Within hybrid DFT (HSE06), a nearest-neighbor Mg_Si–Si_C pair in 4H-SiC (4H polytype, charge -1, spin 1/2, on the quasi-cubic site of C and the quasi-cubic site of Si, about C3v symmetry, nucleus: C with 4 Si at 1.88 to 1.89 Å, 4.26 Å from the atom with the most spin, mean of 3 alike) is found to have a smallest-magnitude principal value of the ¹³C hyperfine tensor of 3.01 MHz, a principal ¹³C hyperfine coupling constant of intermediate magnitude of 3.39 MHz, a principal ¹³C hyperfine coupling constant of largest magnitude of 3.54 MHz and a core polarisation term of the ¹³C isotropic HFCC of 0.00 MHz. A nearest-neighbor Mg_C–N_C pair in cubic C (Fd-3m) (charge +1, spin 1, about C3v symmetry, nucleus: C with 4 C at 1.52 to 1.55 Å, 2.32 Å from the atom with the most spin, mean of 6 alike) was studied in hybrid DFT (HSE06), where its smallest-magnitude principal value of the ¹³C hyperfine tensor equals 9.37 MHz, its principal ¹³C hyperfine coupling constant of intermediate magnitude equals 9.51 MHz, its principal ¹³C hyperfine coupling constant of largest magnitude equals 17.1 MHz and its core polarisation term of the ¹³C isotropic HFCC equals -2.43 MHz.